Simulation summary

| compound | symmetry | method | Fermi-level DOS projected onto Ti 3d orbitals (per eV per Ti atom) | Fermi-level DOS projected onto Nb 4d orbitals (per eV per Nb atom) | Fermi-level DOS projected onto Sn 5s orbitals (per eV per Sn atom) | Fermi-level DOS projected onto Sn 5p orbitals (per eV per Sn atom) |
|---|---|---|---|---|---|---|
| Ti3NbSn2 | Cmmm | r²SCAN | 0.87 | 0.47 | 0.015 | 0.14 |